{"compound": "Pd3TaTeSe7", "space_group": "Pm, No. 6", "system": "+1.2% uniaxial strain along [001]", "method": "HSE06+D3(BJ)", "mean atomic volume [A^3/atom]": 20}
{"compound": "TiFe5", "space_group": "F-43m, No. 216", "method": "vdW-DF-cx+SOC", "remark": "doubtful", "DOS within ~0.2 eV of EF [states/eV per atom]": 0.959, "maximum site-projected spin moment [Bohr magnetons]": 2.864, "magnitude of the largest atomic orbital magnetic moment [Bohr magnetons]": 0.067}
{"compound": "V4Cr", "space_group": "R-3m", "method": "LDA", "DOS within ~0.2 eV of EF [states/eV per atom]": 1.415}
{"compound": "PuSi3", "space_group": "P4/mmm, No. 123", "method": "PBEsol", "magnetic moment [μB per atom]": 0.0}
{"compound": "GeIBr2", "space_group": "C2/m", "system": "at 2 GPa", "method": "HSE06+D3", "calculated Eg (direct) [eV]": 3.269, "hole conductivity effective mass (directional harmonic mean) [m0]": 1.761}
{"compound": "NiCu5Pd3", "space_group": "Imm2", "method": "PBEsol", "calculated band gap [eV]": 0.0}
{"compound": "In7GaSe4S4", "space_group": "P3m1, No. 156", "system": "+0.75% uniaxial strain along [0001]", "method": "PET-OMat-S+D3(BJ) (machine-learned potential)", "energy relative to the unstrained structure [meV/atom]": 0.169, "σ (uniaxial, tension positive) [GPa]": 0.250}
{"compound": "Tl2RhF6", "space_group": "Fm-3m", "system": "-3% uniaxial strain along [110]", "method": "r²SCAN", "magnetic moment [μB per atom]": 0.1}
{"compound": "WTaPd4", "space_group": "P4/mmm, No. 123", "method": "SG4", "lowest Γ-point phonon frequency excluding acoustic modes (imaginary reported as negative) [1/cm]": 64.89}
{"compound": "Sn3Ge12Si", "space_group": "P3m1, No. 156", "method": "r²SCAN", "mean atomic volume [A^3/atom]": 25}
{"compound": "LiTiPb2O6", "space_group": "R3, No. 146", "method": "SevenNet-0 (machine-learned potential)", "c44 [GPa]": 33.97, "VRH Poisson's ratio": 0.206, "isotropic aggregate VP [km s⁻¹]": 3.735, "speed of sound (shear waves, polycrystal) [km s⁻¹]": 2.272, "Debye temperature ΘD from the average sound velocity [K]": 317.9}
{"compound": "C2H6Zn", "space_group": "P21/c, No. 14", "system": "at 1 GPa", "method": "HSE06+D3", "mean atomic volume [A^3/atom]": 9}
{"compound": "BaSrCuO2F2", "space_group": "Cmcm, No. 63", "method": "SevenNet-0 (machine-learned potential)", "lowest Γ-point phonon frequency excluding acoustic modes (imaginary reported as negative) [1/cm]": 91.93}
{"compound": "Sr2ScAuO6", "space_group": "Fm-3m, No. 225", "system": "at 6 GPa", "method": "PBEsol", "remark": "doubtful", "electron effective mass m* [m0]": 0.51}
{"compound": "AuAg2Sn2", "space_group": "Pmma", "method": "PBEsol", "DOS within ~0.2 eV of EF [states/eV per atom]": 0.376}
{"compound": "Cu3AsS4", "space_group": "P-43m, No. 215", "system": "+3% uniaxial strain along [001]", "method": "AM05", "DOS within ~0.2 eV of EF [states/eV per atom]": 0.304}
{"compound": "MnSnSb2O8", "space_group": "Cmmm, No. 65", "method": "SevenNet-l3i5 (machine-learned potential)", "remark": "not the ground state", "mean atomic volume [A^3/atom]": 12}
{"compound": "D03 Ni3Sn", "method": "PBEsol", "DOS within ~0.2 eV of EF [states/eV per atom]": 0.680, "⟨vF⟩ [10⁵ m/s]": 4.773}
{"compound": "Cu4CoSn2S7", "space_group": "C2, No. 5", "method": "r²SCAN", "remark": "not the ground state; doubtful: the gap is so narrow that the bands may be inverted", "electron effective mass m* [m0]": 0.07}
{"compound": "Fe4PtNi", "space_group": "Cmmm, No. 65", "system": "-0.8% biaxial strain in the (001) plane", "method": "PBEsol", "magnetic moment [μB per atom]": 1.8}
{"compound": "RbK4CuAs2", "space_group": "R-3m, No. 166", "system": "on the lattice of RbK4CuSb2", "method": "PET-MAD-S 1.6 (machine-learned potential)", "c44 [GPa]": 5.14, "VRH Poisson's ratio": 0.259, "isotropic aggregate VP [km s⁻¹]": 2.644, "speed of sound (shear waves, polycrystal) [km s⁻¹]": 1.508, "Debye temperature ΘD from the average sound velocity [K]": 151.2}
{"compound": "MgCu2GeTe4", "space_group": "Fmm2, No. 42", "method": "r²SCAN", "unit-cell parameter a [Å]": 8.717, "unit-cell edge length b [Å]": 8.719, "c-axis length [Å]": 11.97, "density [g/cm³]": 5.364, "average distance from each atom to its closest neighbor [Å]": 2.610}
{"compound": "germanium diselenide", "space_group": "Fdd2, No. 43", "system": "-1.2% biaxial strain in the (100) plane", "method": "r²SCAN", "energy relative to the unstrained structure [meV/atom]": 1.079, "mean in-plane normal stress in the tension-positive convention [GPa]": -0.385}
{"compound": "Ag2CdSnS4", "space_group": "Ama2, No. 40", "method": "SevenNet-l3i5 (machine-learned potential)", "lowest Γ-point phonon frequency excluding acoustic modes (imaginary reported as negative) [1/cm]": 26.01}
{"compound": "CrPt4CoP", "space_group": "P4/mmm, No. 123", "system": "on the lattice of CrPt4PdP", "method": "r²SCAN", "average distance from each atom to its closest neighbor [Å]": 2.549, "⟨d⟩ from the Co site to its 12 NNs [Å]": 2.752}
{"compound": "Nb8Si", "space_group": "I4/mmm, No. 139", "method": "PBEsol", "remark": "without LO-TO splitting", "highest-frequency Γ mode without LO–TO splitting [1/cm]": 300}
{"compound": "CaBi3Fe3TiO12", "space_group": "R3", "system": "on the lattice of SrBi3Fe3TiO12", "method": "BEEF-vdW", "magnetic moment [μB per atom]": 0.7}
{"compound": "Pt3Fe4", "space_group": "R3", "method": "r2SCAN+rVV10", "mean atomic volume [A^3/atom]": 14}
{"compound": "MgTi2O4", "space_group": "Cmcm, No. 63", "system": "+3% biaxial strain in the (001) plane", "method": "r²SCAN", "calculated band gap [eV]": 0.0}
{"compound": "YNi2O6", "space_group": "P-31m", "method": "PET-OMat-S (machine-learned potential)", "Voigt–Reuss–Hill shear modulus [GPa]": 58.64, "Young's modulus (Voigt–Reuss–Hill average) [GPa]": 155.9, "c11 [GPa]": 233.9, "c12 [GPa]": 117.6, "c13 [GPa]": 118.7, "c33 [GPa]": 195.6}
{"compound": "Y2WMoSi2C", "space_group": "Cm, No. 8", "system": "-1% uniaxial strain along [001]", "method": "PBEsol", "DOS within ~0.2 eV of EF [states/eV per atom]": 0.264, "energy relative to the unstrained structure [meV/atom]": 0.860, "σ (uniaxial, tension positive) [GPa]": -1.564}
{"compound": "IrCu7", "space_group": "P4/mmm, No. 123", "method": "r²SCAN", "calculated band gap [eV]": 0.0}